Calculated properties

When Zn4BaO5 in Cmmm, orthorhombic is calculated with r2SCAN, the magnetic moment is 0.00 μB/atom.
We ran r2SCAN+DMFT at 600 K with a fixed double counting on NbLi8Se6 in R-3, rhombohedral (double counting: fixed, bands: r2scan, kelvin: 600) and found that its minimum of the magnetic-ion character at the VBM and at the CBM (DMFT, 0 if gapless or if the gap is set by a wide band) is 0.00 %.
When a GaPdMn(0001) slab in P63/mmc, hexagonal is calculated with r2SCAN, the WF is 3.68 eV.
We ran r2SCAN on Ga2Mg3N4 in C2/c, monoclinic and found that its ΔEf is -0.46 eV/atom.
When Ti2Fe2O7 in Cm, monoclinic is calculated with HSE06, the theoretical smallest valence-to-conduction band separation at the same k-point is 3.48 eV, the density is 3.56 g cm⁻³ and the energy above the convex hull of competing phases is 110 meV/atom.
When NiFe2O4 (Fd-3m) is measured, the ordered moment is 4.73 μB (for Fe, octahedral site, neutron diffraction). When NiFe2O4 (spinel, Fd-3m) is measured, the saturation magnetisation is 0.34 T (saturation). When NiFe2O4 in I212121 is calculated with r2SCAN+U, the maximum magnetic moment on an individual atom is 3.96 μ_B, the saturation magnetization is 0.00 T and the energetic preference for ferromagnetism over the lowest-lying alternative ordering is -192.9 meV per magnetic atom.
When Ca6ZrSi4 in P-43m is calculated with r2SCAN, the theoretical band gap is 1.09 eV.
When TaIrRuSe6 in Pmn21, orthorhombic is calculated with r2SCAN+rVV10, the energy above the convex hull of competing phases is 52 meV/atom.
We ran r2SCAN on an eta-manganese(II) nitride(001) slab and found that its WF is 3.42 eV.
When Mo2Ba3As4 in C2/c, monoclinic is calculated with r2SCAN, the volume per atom is 30.1 Å^3/atom.
We ran r2SCAN on NiCo4 in I4/m, tetragonal and found that its incompressibility is 215 GPa.
When HfMnSn2 in P-3m1 is calculated with r2SCAN, the magnetic moment is 0.77 μB/atom.
When Pd11CoTi2HfSc in Amm2, orthorhombic is calculated with r2SCAN, the density is 10.66 g cm⁻³, the energy above the convex hull of competing phases is 42 meV/atom, the cohesive energy per atom is 5.05 eV/atom and the density of states at the Fermi level is 0.29 per eV per atom.
When TcTi2O6 in P2/m, monoclinic is calculated with r2SCAN, the maximum magnetic moment on an individual atom is 1.54 μ_B, the saturation magnetization is 0.00 T and the energetic preference for ferromagnetism over the lowest-lying alternative ordering is -185 meV per magnetic atom.
We ran r2SCAN on a GaNi2Mn2As(101) slab in P21/m, monoclinic and found that its WF is 4.36 eV.
When ZrY2GeSe6 in R3, rhombohedral (no spin) is calculated with r2SCAN+rVV10, the ΔEf is -1.52 eV/atom.
When FeRhO3 in R3m is calculated with r2SCAN+U, the incompressibility is 215 GPa.
We ran PBEsol on niobium dioxide in I4/mmm, tetragonal and found that its magnetic moment is 0.00 μB/atom.
When NbGaCoS4 in P-3m1, trigonal is calculated with r2SCAN+rVV10, the density is 4.50 g cm⁻³, the energy above the convex hull of competing phases is 159 meV/atom, the cohesive energy per atom is 4.67 eV/atom and the density of states at the Fermi level is 0.46 per eV per atom.
When a Fe5VTi6N2(10-14) slab in R-3m, rhombohedral is calculated with r2SCAN, the specific surface energy is 2.53 J/m².
We ran r2SCAN on a zirconium monotelluride(110) slab in I41md, tetragonal and found that its specific surface energy is 1.12 J/m².
When WSe5 in P-3, trigonal is calculated with r2SCAN+rVV10, the magnetic moment is 0.00 μB/atom.
We ran r2SCAN+U on ScMnF7 in Imma, orthorhombic and found that its modulus of rigidity is 20 GPa and its Young's modulus (Y) is 49 GPa.
When a Hg3AsSe4Br(11-23) slab in P63mc, hexagonal is calculated with r2SCAN+rVV10, the specific surface energy is 0.42 J/m².
When IrFe2Na3As3 in Pmmn, orthorhombic is calculated with r2SCAN, the ΔEf is -0.39 eV/atom.
When Sn2O4Se in P21/c, monoclinic is calculated with r2SCAN+rVV10, the volume per atom is 13.6 Å^3/atom.
When FeI in F-43m, cubic is calculated with r2SCAN+U+rVV10, the theoretical smallest valence-to-conduction band separation at the same k-point is 1.57 eV.
When MnV3O6 in P1 is calculated with r2SCAN+U, the density is 4.88 g cm⁻³ and the energy above the convex hull of competing phases is 34 meV/atom.
When Al2InBeSiN5 in P21, monoclinic is calculated with HSE06, the ΔEf is -1.05 eV/atom.
When a VCr2MnTe6(0001) slab in P-31m, trigonal is calculated with r2SCAN, the specific surface energy is 0.46 J/m².
We ran r2SCAN on Cr3Cs2Se4 in Cm, monoclinic and found that its modulus of rigidity is 9 GPa and its Young's modulus (Y) is 23 GPa.
When Ru6Si in P21/m, monoclinic is calculated with r2SCAN, the ΔEf is -0.14 eV/atom.